Computed values

compound	case	expt.	method	remark	result
monoclinic HfO2	Ir substitutional on Hf	-	r2SCAN with HSE06 band edges	spin-orbit coupling matters here, and is left out; less sure for a partly filled d or f shell; the host's gap may be too narrow	(3-/-) defect level above the top of the valence band 4.24 eV; (3-/-) defect level below the bottom of the conduction band 1.44 eV
4H-SiC	Be substitutional on Si, lowest-energy configuration for each charge state	SiC (phase not stated): defect level above the valence band = 0.42 eV (for Be, Hall mobility, acceptor, one of two levels of double acceptor, simplified analysis, Hall measurements)	r2SCAN	not checked against measurements	(2-/-) defect level above the top of the valence band 0.88 eV; pressure coefficient of the (-1/-2) transition level relative to the valence band maximum -2 meV/GPa; pressure derivative of the (-1/-2) level depth below the conduction-band minimum 4 meV/GPa